First-principles data

When C8H6Br2Cl2CuN4 (100) (P21/c) (Br-terminated, with Cl beneath) is calculated with r2SCAN+rVV10, the vertical relaxation of surface bromine (negative towards the centre of the slab) is 0.06 angstrom.

When ErCeS3 (10-1) (P21/m) (terminated by S (out of CeS), with S, Er, Ce (out of CeS) and ErS2 beneath) is calculated with DFT-r2SCAN, the vertical relaxation of surface sulfur (negative towards the centre of the slab) is 0.02 angstrom.

When Os4CeB4 (100) (P42/n) (B-terminated, with B and Os beneath) is calculated with DFT-r2SCAN, the vertical relaxation of surface boron (negative towards the centre of the slab) is -0.30 angstrom.

We ran DFT-r2SCAN on the (103) surface of NdAg2Ge2 (I4/mmm) (ending in Ag over Ge) and found that its vertical relaxation of surface silver (negative towards the centre of the slab) is -0.31 angstrom.

When TaGaF6 (110) (Fm-3m) (terminated by 2 F, with GaTaF2 beneath) is calculated with DFT-r2SCAN, the vertical relaxation of surface fluorine (negative towards the centre of the slab) is -0.22 angstrom.

We ran DFT-r2SCAN on Rh2BaSi9 (010) (C2/c) (terminated by a half layer of Si, with Ba beneath) and found that its vertical relaxation of surface silicon (negative towards the centre of the slab) is -0.07 angstrom.

We ran DFT-r2SCAN on the (111) surface of Tb3InN (Pm-3m) (ending in half a plane of N over Tb3In) and found that its vertical relaxation of surface nitrogen (negative towards the centre of the slab) is -0.44 angstrom.

We ran DFT-r2SCAN on the (111) surface of Mn3InC (Pm-3m) (ending in half a plane of C over Mn3In) and found that its vertical relaxation of surface carbon (negative towards the centre of the slab) is -0.30 angstrom.

We ran r2SCAN+U on the (001) surface of NiAu2F8 (P21/c) (ending in F over F and Au) and found that its vertical relaxation of surface fluorine (negative towards the centre of the slab) is -0.76 angstrom.

When MoZnF5 (001) (C2/c) (terminated by a half layer of ZnF, with F beneath) is calculated with r2SCAN+U, the vertical relaxation of surface zinc (negative towards the centre of the slab) is -1.81 angstrom and the vertical relaxation of surface fluorine (negative towards the centre of the slab) is -0.59 angstrom.

We ran DFT-r2SCAN on Ga10ZnLa2 (100) (I4/mmm) (Ga10ZnLa2-terminated, with Ga10ZnLa2 beneath) and found that its vertical relaxation of surface lanthanum (negative towards the centre of the slab) is -0.27 angstrom and its vertical relaxation of surface zinc (negative towards the centre of the slab) is 0.13 angstrom.

When the (001) surface of Ca2ZnN2 (I4/mmm) (ending in Ca over N) is calculated with DFT-r2SCAN, the vertical relaxation of surface calcium (negative towards the centre of the slab) is 0.00 angstrom.

We ran r2SCAN+rVV10 on Y3SiTe2 (010) (Immm) (Y3SiTe2-terminated, with Y3SiTe2 beneath) and found that its vertical relaxation of surface tellurium (negative towards the centre of the slab) is 0.22 angstrom and its vertical relaxation of surface silicon (negative towards the centre of the slab) is -0.08 angstrom.

When TiO (10-10) (P-62m) (terminated by a half layer of TiO, with Ti beneath) is calculated with DFT-r2SCAN, the vertical relaxation of surface oxygen (negative towards the centre of the slab) is -0.10 angstrom and the vertical relaxation of surface titanium (negative towards the centre of the slab) is -0.14 angstrom.

When NbPS (010) (Immm) (P-terminated, with Nb2S2 beneath) is calculated with DFT-r2SCAN, the vertical relaxation of surface phosphorus (negative towards the centre of the slab) is -0.03 angstrom.

When LaAgSe2O8 (01-1) (P-1) (O-terminated, with a half layer of O, LaSe and O beneath) is calculated with DFT-r2SCAN, the vertical relaxation of surface oxygen (negative towards the centre of the slab) is -0.01 angstrom.

We ran DFT-r2SCAN on rock-salt CrN (311) (terminated by a half layer of N, with Cr beneath) and found that its vertical relaxation of surface nitrogen (negative towards the centre of the slab) is -0.13 angstrom.

When Sc2Ni2O7 (100) (Fd-3m) (terminated by a half layer of Ni2Sc2, with O beneath) is calculated with r2SCAN+U, the vertical relaxation of surface nickel (negative towards the centre of the slab) is 0.41 angstrom and the vertical relaxation of surface scandium (negative towards the centre of the slab) is -0.18 angstrom.

We ran DFT-r2SCAN on the (011) surface of K2PdS2 (Immm) (ending in K over S) and found that its vertical relaxation of surface potassium (negative towards the centre of the slab) is -0.14 angstrom.

We ran DFT-r2SCAN on the (101) surface of ZrGa (I41/amd) (ending in Zr over Ga and Zr) and found that its vertical relaxation of surface zirconium (negative towards the centre of the slab) is -0.32 angstrom.

When the (102) surface of BiInS3 (Pnma) (ending in S over Bi) is calculated with r2SCAN+rVV10, the vertical relaxation of surface sulfur (negative towards the centre of the slab) is -0.03 angstrom.

We ran DFT-r2SCAN on the (101) surface of V7Ge (I4/mmm) (ending in half a plane of Ge over V) and found that its vertical relaxation of surface germanium (negative towards the centre of the slab) is -0.24 angstrom.

When InHg2AgS4 (110) (I-42m) (terminated by a half layer of Hg2S2, with AgInS2 beneath) is calculated with r2SCAN+rVV10, the vertical relaxation of surface sulfur (negative towards the centre of the slab) is 0.20 angstrom and the vertical relaxation of surface mercury (negative towards the centre of the slab) is -0.90 angstrom.

When BaS2O7 (101) (P-1) (O-terminated, with O beneath) is calculated with DFT-r2SCAN, the vertical relaxation of surface oxygen (negative towards the centre of the slab) is -0.01 angstrom.

When Zn2Ir2RuMgY3 (010) (Amm2) (Y-terminated, with Ir beneath) is calculated with DFT-r2SCAN, the vertical relaxation of surface yttrium (negative towards the centre of the slab) is -0.17 angstrom.

We ran DFT-r2SCAN on TaBa2N3 (010) (C2/c) (terminated by 2 Ba, with 2 N, 2 Ba and 2 N beneath) and found that its vertical relaxation of surface barium (negative towards the centre of the slab) is -0.12 angstrom.

When delafossite NiAgO2 (01-12) (R-3m) (O-terminated, with AgNi beneath) is calculated with DFT-r2SCAN, the vertical relaxation of surface oxygen (negative towards the centre of the slab) is -0.07 angstrom.

When V2Ni2BaO8 (0001) (R-3) (terminated by a half layer of Ba, with O beneath) is calculated with r2SCAN+U, the vertical relaxation of surface barium (negative towards the centre of the slab) is -0.40 angstrom.

We ran DFT-r2SCAN on NiTb3Si2 (101) (Pnma) (Tb-terminated, with Tb and TbSi beneath) and found that its vertical relaxation of surface terbium (negative towards the centre of the slab) is -0.10 angstrom.

When the (116) surface of Ca2YW2O8(AsO4) (I41/a) (ending in O over O, O and O) is calculated with DFT-r2SCAN, the vertical relaxation of surface oxygen (negative towards the centre of the slab) is 0.01 angstrom.

We ran DFT-r2SCAN on Ni2BaP2 (101) (I4/mmm) (terminated by a half layer of Ba, with Ni beneath) and found that its vertical relaxation of surface barium (negative towards the centre of the slab) is -0.21 angstrom.

When the (11-1) surface of HfZrO4 (P21/c) (ending in O over HfZrO2) is calculated with DFT-r2SCAN, the vertical relaxation of surface oxygen (negative towards the centre of the slab) is 0.00 angstrom.